Zn2LiCsP2 in P-3m1
functional: mBJ
me*: 0.50 m0

In3GaAl2Sb6 in Pmm2
functional: r2SCAN meta-GGA
me*: 0.04 m0

BaCaLaNbO6 in Cm
functional: r²SCAN+D3(BJ)-ATM
remark: doubtful
me*: 1.85 m0

Ga2In2PSbAs2 in Pm
functional: HSE03+SOC
remark: doubtful: the gap is so narrow that the bands may be inverted
me*: 0.03 m0

Sb2Sc2SeS3Te2 in Cm
functional: r²SCAN+D3(BJ)
me*: 0.81 m0

HgSb2F8 in C2/m
functional: DFT (PBEsol)
me*: 1.60 m0

CsCdP in P-6m2
functional: PBEsol+D3(BJ)
me*: 0.07 m0

CdSr2C3N6 in C2/m
functional: TASK
me*: 1.09 m0

C2ZnN2S2 in P21/c
functional: rVV10
me*: 1.16 m0

Zr2SSe3 in P-3m1
functional: r2SCAN meta-GGA
me*: 0.50 m0

Pb3MgO4 in P-43m
functional: HISS
me*: 0.69 m0

CdLi4N2 in R-3m
functional: DFT (PBEsol)
me*: 0.60 m0

Ga2InSb2As in Imm2
functional: r2SCAN meta-GGA
remark: doubtful: the gap is so narrow that the bands may be inverted
me*: 0.02 m0

Al2CdZnCl8 in P1
functional: r²SCAN+D3(BJ)
me*: 0.76 m0

AgHg2ScSe3S in Cm
functional: r2SCAN meta-GGA
me*: 0.23 m0

NaPCO in R-3
functional: DFT (PBEsol)
remark: doubtful
me*: 1.70 m0

FrLiHgTeSe in C2221
functional: mBEEF
me*: 0.16 m0

BaSiTeO6 in P-6c2
functional: vdW-DF2
me*: 0.54 m0

VTaCaO6 in Cm
functional: AM05+U
remark: doubtful
me*: 4.66 m0

ZnPb2O2Cl2 in C2/m
functional: rVV10
me*: 0.48 m0

Zn2SnGe2O8 in C2/m
functional: DFT-LDA
me*: 0.24 m0

strontium yttrium oxide (SrY2O4) in Fd-3m
functional: BLYP
me*: 0.45 m0

MgLiP in R-3m
functional: PBEsol+D3(BJ)
me*: 0.31 m0

V2AlYO8 in I-4
functional: r2SCAN meta-GGA
remark: doubtful
me*: 4.51 m0